Computed values

tetragonal Mg<sub>4</sub>Cu<sub>5</sub>Zn [P4/mmm], neutral vacant Mg site (8-fold site), periodic cell with 40 atoms; r2SCAN; mean radial shift ⟨Δr⟩ of the defect's first neighbours (negative if inward) -0.388 angstrom; maximum atomic displacement in the host lattice 0.392 angstrom
tetragonal Zr<sub>2</sub>WSi<sub>2</sub> [P4/mbm]; PET-OMat-S (machine-learned potential); lowest zone-center optical phonon frequency (negative if imaginary) 104.4 cm^-1